At the DFT-r2SCAN level, the Σ5 (310)[001] symmetric tilt CSL boundary in L1₂ Al3Sc with Al substituted by W (solute on the roomiest Al site, 1.06 nm² of boundary per solute atom) (remark: not checked against measurements) shows a segregation energy from a substitutional site in bulk Al3Sc (negative if bound) of 0.25 eV.